Q: What does DFT-PBEsol give for vacancy-compensated Ba-doped Pca2₁ Hf0.5Zr0.5O2, Ba on 3.12% of cation sites and vacancies on 1.56% of O sites (coherently strained (111) film, -2% biaxial, disorder represented by one Zr16Hf15BaO63 quasirandom cell, single ferroelectric domain, 1-axis long, 3-axis parallel to the fluorite-referenced polarization) (remark: not checked against measurements)?
A: The piezoelectric stress coefficient e33 is -2.03 C/m2, the piezoelectric stress coefficient e31 is -1.23 C/m2, the piezoelectric stress coefficient e32 is -1.96 C/m2, the piezoelectric stress coefficient e15 is -0.16 C/m2 and the piezoelectric stress coefficient e24 is 0.70 C/m2.

Q: What does r²SCAN+rVV10//rev-vdW-DF2 give for surface-bound MoF5 on silicon-terminated Mo3Si(110) (remark: the same calculation in rev-vdW-DF2 missed its lab check; some starts fell apart, so it may be short-lived)?
A: The chemisorption or physisorption energy (negative if bound) is -3.13 eV and the formation energy referenced to solid Mo and gas-phase HF and H2 is -3.98 eV.

Q: What does r²SCAN+rVV10 give for a 3-atom Ru cluster on bare RuO2(110) (lowest form found, unreacted with the surface) (remark: this method missed its lab check; rests on an intact structure that is metastable against reacting with the surface; the slab's magnetism may be an artefact)?
A: The binding energy per atom relative to isolated adatoms (positive = bound) is 1.07 eV, the energy to remove one atom from the cluster as an isolated adatom is 1.68 eV, the ΔE per atom relative to bulk metal is 2.02 eV and the E_bind per atom, free-atom reference (positive = stable) is 4.65 eV.

Q: What does r²SCAN+rVV10 give for a free-standing (110) film of 8 cation layers cut from cubic (fluorite, Fm-3m) CeO2 (with 4 H2O taken up on each face per 42 Å² cell) (remark: not checked against measurements; sensitive to the arrangement of H)?
A: The abs(E_vac(top face) − E_vac(bottom face)) is 0.00 eV and the ionisation potential shift relative to the clean slab (measured from the bulk valence band maximum, averaged over the two faces) is 1.16 eV.